Simulation summary

| compound | space group | case | theory | remark | result |
|---|---|---|---|---|---|
| gaseous thiophene | - | C atom (bonded to H, C and S; one of 2 alike), molecule in vacuo | CCSD(T) with a fixed core hole on r2SCAN+rVV10 geometries | - | ΔEB(C 1s) relative to C bound to 4 H in CH4(g) -0.09 eV |
| monoclinic HfO2 | P21/c | Sr on Hf's site next to W on Hf's site, in its lowest form at each charge | r2SCAN meta-GGA | not checked against measurements | relaxation volume of the defect with charge -1, electron chemical potential at the VBM 8.6 Å3; defect relaxation volume in charge state -1 at EF = E_CBM 7.8 Å3 |
| subsurface interstitial H under the stepped Rh(211) surface | - | the most weakly bound atom of an adsorbed layer of 15.5 H atoms/nm² (11 per cell), with the others left on the surface, most stable site 2.15 to 4.3 Å deep | r2SCAN+rVV10 on rescaled rev-vdW-DF2 geometries | the same calculation in rev-vdW-DF2 missed its lab check on pure metals; the slab may have a lower magnetic state | relative energy (on-surface hydrogen taken as zero) 0.68 eV |
| an isolated pair of neutral Fe and Ge atoms | - | lowest electronic state found, head-on collision, by centre-of-mass energy | scalar-relativistic CCSD(T) | not checked against measurements; less sure, as one determinant describes the pair poorly | apsis of the collision at 1 eV 1.756 Å; apsis of the collision at 3 eV 1.657 Å; apsis of the collision at 10 eV 1.467 Å; apsis of the collision at 30 eV 1.248 Å |
| the aqueous cleavage of the Si-Si bond of SiF3-SiH2SiH3 (a cluster model of silicon) by OH⁻ | - | 3 further explicit waters, etchant at 1 mol/L, associative path | PBE0-D3(BJ)/SMD//B3LYP-D4 | this method missed its lab check | relative Gibbs energy of the post-reaction complex (25 °C, separated reactants as zero) -150.3 kJ mol⁻¹ |
| zincblende aluminum arsenide | #216 | P in an interstitial position, charge state -1, free-carrier scattering neglected | r2SCAN + T-matrix and Boltzmann transport | this method missed its lab check on dopants that give free carriers; the defect's scattering is probably a little low | concentration of defects at which the phonon thermal conductivity at 300 K falls by 10% 2.5e+18 cm⁻³; concentration of defects at which the phonon thermal conductivity at 300 K falls by 50% 3.3e+19 cm⁻³ |
| gas-phase abstraction pathway from Ti(CH3)Cl3 + NH2 to Ti(CH2)Cl3 + NH3 | - | - | ωB97X-D3(BJ) | - | entropy of reaction at 298 K and 1 bar 24.5 J/(mol K); ΔZPE of reaction 5.7 kJ mol⁻¹ |
| initially bare α-Al2O3(0001), after replacing 10.2 O per nm² by S | - | in-plane supercell area: 1.37 nm2 | r2SCAN+rVV10 | a rebuilt layer, which a real surface needn't reach | N_broken (back bonds, per cell) 8 |
| an N vacancy near the interface of Si3N4 on GaN(1-100) | - | 2.5 Å into the amorphous Si3N4 from interface 2, at a site bonded to 3 Si | TASK | one site in one model; one charge is only metastable; the glass itself may hold the carrier; the same calculation in HSE06 missed its lab check | Et − Ev (+2/+1), GaN 0.17 eV |
| CoCl2 + H2O → CoH(OH)Cl2 (gas phase, oxidative addition) | - | - | CCSD(T)//ωB97X-D3(BJ) | the same calculation in ωB97M-V missed its lab check on activation energies; a large T1 diagnostic; its basis overbinds saddles with such heavy atoms, so the barrier is probably too low | enthalpy barrier at 298 K with respect to the free reactants on the doublet potential energy surface 222.3 kJ mol⁻¹ |
| single Si adatom on the Hf(0001) surface | - | - | DFT (PBEsol) | the same calculation in r2SCAN+rVV10 missed its lab check on barriers | activation energy for adatom hopping along the easiest direction 0.191 eV |
| Mo(110)/a-Al2O3/Mo(110) stack with 6.2 extra O atoms per nm² | - | Al atom (bonded to 3 O at 1.72 to 1.77 Å and 1 C at 1.89 Å; bonded to the added C; 2.8 Å into the amorphous Al2O3 from the electrode's outer plane) at C on O's site (0.9 Å outside the electrode's outer plane) in a stack | r2SCAN ΔSCF | atoms' shifts narrowly missed their lab check; one small model of the interface; the stack has a lower, rebuilt form; includes a wider rearrangement of the stack; atoms move off their sites; the shift's zero is unsure by a few tenths of an eV; the frozen core made Al's shifts 12% off in test molecules | Al 2p binding energy minus its average over sites 3 to 5.5 Å from the metal in amorphous Al2O3 without the defect -1.85 eV |
| NH2–H bond-breaking step NH3* → NH2* + H* on Al-terminated D023-ZrAl3(110) | - | - | r2SCAN+rVV10//rev-vdW-DF2 | not checked against measurements | energy of reaction with all species adsorbed separately -0.93 eV |
| diamond (carbon) | - | Cd on a lattice site, μ_tot(q = -1) = 1 μB, μ_tot(q = -2) = 0 μB | HISS | such values missed their lab check | 0 K emission peak width (FWHM) for capture of a CBM electron by the -1 charge state 0.20 eV; free-to-bound emission linewidth at 0 K (hole capture in charge state -2) 0.20 eV |
| titanium disilicide | #63 | substitutional Li impurity at the Si site, most favorable crystallographically distinct site | RPBE on r2SCAN geometries | not checked against measurements | heat of solution of lithium (references: bulk Li and bulk Si) 0.08 eV |
| gaseous CF2Cl2 | - | name: dichlorodifluoromethane | binary-encounter-Bethe (BEB) theory on G0W0 levels//ωB97X-D3(BJ) | not checked against measurements | Maxwellian electron-impact ionization rate coefficient at Te = 2 eV 8.4e-17 m³/s; Maxwellian electron-impact ionization rate coefficient at Te = 3 eV 1e-15 m³/s; Maxwellian electron-impact ionization rate coefficient at Te = 5 eV 8.6e-15 m³/s; Maxwellian electron-impact ionization rate coefficient at Te = 10 eV 5.5e-14 m³/s |
| gaseous PMe2(tBu) | - | name: (tert-butyl)dimethylphosphine | binary-encounter-Bethe (BEB) theory on G0W0 levels//ωB97X-D3(BJ) | this method missed its lab check | maximum total EI cross section 22.5 Å² |
| the reaction Ru(acac)(CO)* → Ru(CO)* + acac* on Al/Ru-terminated RuAl(110) | - | acac: acetylacetonate | RPBE//rev-vdW-DF2 | this method puts whole depositions too far uphill | energy of reaction with all species adsorbed separately 0.40 eV |
| nickel monoaluminide | #221 | randomly distributed substitutional Sb on Al sites, concentration 24% on the aluminum sublattice, 11.8 per 100 sites overall | DFT (PBEsol) | a cell changed shape, which a film might not allow | mass density 7.02 g cm⁻³; volume change relative to the perfect crystal with the same number of lattice sites (uncertainty at least 0.5 percentage points) 9.5 % |
| α-cristobalite SiO2(101) surface with 4.9 single silanol groups/nm² | - | reaction O-GeH3* + H2O → O-GeH2(OH)* + H2 (co-reactant's ligand exchange; following O-H* + Ge2H6 → O-GeH3* + GeH4; the grafted Ge is bonded to one O of the surface; GeH3 = germyl), computational cell spanning 1.63 nm^2 | RPBE//r2SCAN+rVV10 | not checked against measurements | binding energy of the reactant to the surface (negative if bound) -0.31 eV; E_rxn (non-interacting reactants to non-interacting products) -0.33 eV; E(adsorbed products before desorption) − E(separated reactants) -0.30 eV; ΔE_des (gaseous product) -0.03 eV |
| V_GaH_2 complex near the Al2SiO5/GaN(0001) interface | - | 3.5 Å inside GaN from interface 1, Al2SiO5/GaN on the (0001) Ga face | TASK | one site in one model; includes a wider rearrangement of the stack; an unsure charge correction; the same calculation in HSE06 missed its lab check | Et − Ev (+4/+3), GaN 0.26 eV; Et − Ev (+3/0), GaN 0.70 eV; Et − Ev (+3/-1), GaN 0.72 eV |
| hafnium nitride | #225 | freestanding 2.99 nm thick membrane with (111) surface orientation, made, 23 atomic layers, symmetric Hf termination | PBEsol on rescaled r2SCAN geometries | not checked against measurements | excess energy with respect to bulk at 0 K with metallic hafnium as the reference for surplus atoms 0.100 eV atom⁻¹; E_excess/A_nominal at 0 K (surplus atoms vs. metallic Hf) 2.11 J m⁻² |
| [Hf(C6H4O2)2(OH)(H2O)2]⁻(aq) | - | pentagonal bipyramidal, singlet, ligand bound by 4 phenolic O; ligand, in any protonation state: catecholate | ωB97M-V/SMD//B3LYP-D4 with no outer waters | - | IAO charge on Hf 1.68 e; mean intrinsic atomic orbital charge per catecholate ligand -1.26 e; average IAO charge per water ligand 0.17 e; q_IAO(OH ligand) -0.50 e; highest IAO charge on any H atom 0.438 e |
| the gas-phase dissociative ionization e⁻ + Hf(EtCp) → Hf + EtCp⁺ + 2 e⁻ | - | - | CCSD(T)//ωB97X-D3(BJ) | not checked against measurements; spin-contaminated; an atom's spin-orbit lowering may be too small; a ground state's spin is unsure | thermochemical threshold at 0 K 12.36 eV |
| Ge(110), with one H on each top Ge atom, after replacing 6.6 H per nm² by Cl | - | 1.36 nm² cell | HSE06//r2SCAN+rVV10 | r2SCAN+rVV10 missed its lab check on level shifts | valence band maximum of the slab's upper half relative to vacuum -6.22 eV; local LUMO energy in the slab's upper half (vacuum level as zero) -4.79 eV |
| the gas-phase silylation Al(CH3)3 + Si2Cl6 → Al(SiCl3)(CH3)2 + SiCl3CH3 | - | - | PW6B95-D3(BJ)//ωB97X-D3(BJ) | not checked against measurements | ΔH of reaction at 298 K -36.5 kJ mol⁻¹ |
| bond scission Si3H8* → SiH3SiHSiH3* + H* on Ru/Si-terminated CsCl-structure RuSi(110) bearing 2.1 coadsorbed trimethylenemethane per nm² | - | 0.97 nm² cell, tmm: trimethylenemethane | optB88-vdW//rev-vdW-DF2 | the same calculation in rev-vdW-DF2 missed its lab check on clean surfaces' barriers; the barrier may be far too high, as the path may not begin at the reactant's lowest pose | ETS − E(gas-phase reactant) -2.14 eV |
| gaseous PdF(acac)⁺ | - | doublet, cation of: (acetylacetonato)fluoropalladium | ωB97X-D3(BJ) | - | Pd–F separation 1.835 Å; smallest palladium–oxygen internuclear separation (central atom to ligand) 2.007 Å; maximum centre-to-ligand Pd–O distance 2.021 Å; smallest fluorine–palladium–oxygen angle 92 degrees; widest F–Pd–O angle 176 degrees; O–Pd–O angle 92 degrees |
| the reaction NH3* + F* → NH2* + HF* on Co/Si-terminated CoSi2(110) | - | - | rev-vdW-DF2 | not checked against measurements | energy of reaction with all species adsorbed separately 0.95 eV |
| reaction Ir(EtCp)(chd)* → Ir(cyclo[CH2CHCHCHCHCH])(EtCp)* + H* on Ir(111) precovered with 1.2 (EtCp) per nm² | - | 1.61 nm² cell, chd: 1,3-cyclohexadiene | RPBE//rev-vdW-DF2 | - | coverage-induced shift of the transition-state energy from its clean-surface value, both relative to the gas phase 0.63 eV |
| Sn adatom at a close-packed Ta(110) step | - | - | DFT (PBEsol) | the same calculation in r2SCAN+rVV10 missed its lab check on barriers | hopping activation energy on the upper side of the step, on the terrace 0.251 eV; activation energy for adatom hopping along the foot of the step 0.389 eV; activation energy for hopping down over the step edge, starting at the upper edge 0.897 eV; Ehrlich–Schwöbel barrier via hopping (saddle-point energy at the step minus that on the terrace) 0.588 eV; activation energy for step descent via the exchange mechanism, starting at the upper edge 0.694 eV; additional step-edge barrier for exchange descent, taken as descent saddle energy minus terrace saddle energy 0.385 eV |
| zincblende gallium arsenide | - | As-on-Ga antisite paired with a substitutional Be impurity at the Ga site, ground-state structure at each charge state q | HSE06 hybrid DFT | - | lowest principal value of the force dipole tensor at defect charge q = -1, Fermi level at the top of the valence band (positive when it dilates the crystal) -2.5 eV; median eigenvalue of Pij for q = -1 and EF = Ev (positive = lattice expansion) -2.0 eV; largest principal elastic dipole component, q = -1, Fermi level referenced to and set at the VBM (positive sign for lattice dilation) 0.6 eV |